Al3NP2 (No. 186) (under 5 GPa pressure) was studied in HSEsol, where its calculated Eg equals 0.9 eV.
K2Na2OSe (No. 99) (-1.6% biaxial strain parallel to (100)) was studied in HSE06, where its calculated Eg equals 2.9 eV.